{"formula": "pristine p(2×2)-reconstructed Si(100) with buckled dimers", "case": "surface Si atom (bonded to 3 Si, and to N of the adsorbate; 0.3 Å below the adsorbate-free surface's top heavy atom) beside intact adsorbed NMe3, coverage 0.85 × 10¹⁴ cm⁻²", "xc": "PBEsol ΔSCF on r²SCAN+rVV10 geometries", "Si 2p3/2 binding energy (referenced to the vacuum level of the adsorbate-free surface, calibrated to one measured line) [eV]": 105.08, "Si 2p3/2 binding energy shift relative to the substrate peak [eV]": 0.74}